Calculated properties

the reaction (CH3)2NNH2* → CH3N(CH2)NH2* + H* on Mo(110) precovered with 3.6 PF3 per nm² (1.12 nm² cell) was studied in harmonic transition-state theory on RPBE//rev-vdW-DF2 (remark: may be too fast, as any rise to the separated fragments isn't counted), where its log10 of the forward rate constant in s⁻¹ at 200 °C equals 6.7, its log10 of the forward rate constant in s⁻¹ at 300 °C equals 7.8 and its log10 of the forward rate constant in s⁻¹ at 400 °C equals 8.5.
The reaction Si-C + CH3OH → Si-OCH3 + H-C of one molecule with one Si-C bond in H-free amorphous silicon oxycarbide with 9 at.% C (Si$_{42}$C$_{10}$O$_{64}$ model) (local environment of one typical 1.93 Å bond: 2 O and 2 C around the attacked Si, 4 Si around the leaving C, whose remaining bonds make 109°, 113° and 117° with that bond) was studied in r2SCAN+rVV10 (remark: this method missed its lab check on reaction energies; the glass is a bond-switching model; other bonds change too), where its ΔG of reaction at 25 °C, 1 bar per gas equals 0.23 eV, its ΔG of reaction at 400 °C, 1 bar per gas equals 1.00 eV and its ΔG of reaction at 900 °C, 1 bar per gas equals 1.98 eV.
Within r2SCAN+rVV10, the reaction O-Co(C5H5)* + NH3 → O-Co(NH2)* + CpH (co-reactant's ligand exchange; following O-H* + CoCp2 → O-Co(C5H5)* + CpH; the grafted Co is bonded to one O and one OH of the surface) on α-cristobalite SiO$_2$(101) with 4.9 Q3 silanols (single Si-OH) per nm² (1.63 nm² surface cell) (remark: the reference surface isn't in its lowest form) is found to have a Bader charge on the reacting O atom in the transition state of -1.56 e, a Bader charge on the reacting Co atom in the transition state of 1.09 e and a Bader charge on the reacting N atom in the transition state of -1.14 e.
Within r2SCAN ΔSCF on r2SCAN+rVV10 geometries, a surface O atom (bonded to 3 Hf; 2.7 Å below the adsorbate-free surface's top heavy atom) beside intact adsorbed SiMe3(NMe2) on bare m-HfO$_2$(001) surface (0.95 nm⁻² coverage) (remark: its lab check passed, but had no case like this; the surface is metastable, as it has a lower form; a bond of the surface opens) is found to have a binding energy E$_b$ of the oxygen 1s level with respect to the vacuum level of the surface without adsorbates (calibrated to one measured line) of 535.72 eV, an O 1s core-level shift with respect to the substrate line of -0.32 eV, an initial-state part of BE(O 1s) − BE(substrate O 1s) of -0.35 eV and a final-state component of the O 1s CLS (referenced to the substrate line) of 0.03 eV.